First-principles data

Within r²SCAN+rVV10, a neutral Pb atom on Si's site in clean Si(001)-2×1, with its top two layers of Ge (2.36 nm² cell) is found to have a mean host–Pb bond length for substitutional Pb in the third atomic layer between the dimer rows of 2.62 Å, an average length of the Pb–host bonds in the fourth atomic layer, in the trough between dimer rows of 2.60 Å, a mean nearest-neighbour Pb–host distance in the fourth atomic layer, below a dimer row of 2.60 Å, an average bond length between a Pb atom in the sixth atomic layer and its host neighbors of 2.58 Å and a mean Pb–host bond length in the ninth atomic layer of 2.57 Å.